Simulation summary

When HfV in Pm-3m (spins up-up-down-down) is calculated with DFT (LDA), the total magnetic moment per atom is 0.00 μB per atom.
We ran DFT (PBEsol) on orthorhombic Al2GaPt6Zn3 in Cmmm (remark: without LO-TO splitting) and found that its highest phonon wavenumber at q = 0 (without LO–TO splitting) is 329 cm^-1.
We ran DFT (PBEsol) on rhombohedral Al2Ga3In2P7 in R3m (-0.75% [1-100] uniaxial strain) and found that its volume per atom is 21.6 Å3/atom.
We ran DFT (PBEsol) on monoclinic BiPt16Sb in C2/m and found that its Debye temperature derived from elastic moduli is 214.7 K.